Simulation summary

| Crystal | Symmetry | Case | Method | Remark | Calculated band gap [eV] | experiment |
|---|---|---|---|---|---|---|
| PbCdF4 | P4/mmm | 20 GPa | PBEsol | - | 3.0 | - |
| Cu4CdHgSn2Te8 | Amm2 | - | PBEsol+D3(BJ) | - | 0.0 | - |
| Ni3AuO | Pm-3m | - | PBEsol | - | 0.0 | - |
| AgCo7 | P-6m2 | - | HSE06 | doubtful: the cell isn't fully relaxed | 0.0 | - |
| Cs4Se2TeS3 | Cc | P1 order with 38% unlike pairs | HSE06 | doubtful: a label or description may not fit the structure that was computed | 1.9 | - |
| Hf4SnS9Se | P3m1 | 6 GPa | PBEsol0 | - | 1.6 | - |
| Nb2TaSiGe5 | C2 | (001) in-plane biaxial strain of -1.2% | PBEsol | - | 0.0 | - |
| Mg5BeNiSe8 | Immm | - | evGW@r2SCAN | - | 1.6 | - |
| Pd3Ag2 | P4/mmm | (001) in-plane biaxial strain of +1% | HSE06 | - | 0.0 | - |
| CuSn2Sb3 | Cm | (001) in-plane biaxial strain of +0.5% | vdW-DF | - | 0.0 | - |
| NbCr3Al2C2 | P3m1 | (0001) in-plane biaxial strain of -2% | r2SCAN+rVV10 | - | 0.0 | - |
| Hg3Zn4Te7 | R3m | R3m configuration, 43% heteroatomic pairs | HLE16 | - | 0.8 | - |
| W7Ni | Im-3m | - | HSE06 | - | 0.0 | - |
| LiNbIrAl | P-42m | (100) in-plane biaxial strain of +1.6% | HSEsol | - | 0.0 | - |
| Ba3HfZr2As6 | C2/m | - | HSE06 | - | 0.0 | - |
| α-CF4 | C2/c | at 1 GPa | HSE06+D3 | - | 12.1 | - |
| SrPbCl6 | R-3m | on the lattice of SrPtCl6 | HSE06+D3 | doubtful: it relaxed to a cell whose proportions differ from the given one's by over 8% | 1.6 | - |
| Co2Ag3Ir3 | Amm2 | - | HSE06 | - | 0.0 | - |
| BaCuSF | P4/nmm | - | PBEsol | - | 1.5 | band gap = 3.2 eV (P4/nmm, 298 K, bulk, undoped) |
| Al5As4Bi | I-4 | - | QSGW | - | 2.0 | - |
| MnSe (manganese selenide) | P63/mmc | ↑↑ spin arrangement | HSE06 | - | 0.0 | MnSe (NaCl type, Fm-3m): band gap = 2.5 eV |
| Cd4Sb2Te | I4/mmm | - | PBEsol+D3(BJ) | - | 0.0 | - |
| Cd5Zn2Se7 | R3m | - | r2SCAN | - | 1.1 | - |
| In3CdBi | P21/m | - | BEEF-vdW | - | 0.0 | - |